Computed values

According to DFT-HSE06, Cd substituting for Ga in CuAu-I Ga0.5Al0.5As (ordered phase of the alloy) has a shortest Cd–As bond length, q = 0 of 2.58 Å, a Cd off-site displacement, q = 0 of 0.01 Å, a shortest Cd–As bond length, q = -1 of 2.58 Å and a Cd off-site displacement, q = -1 of 0.01 Å.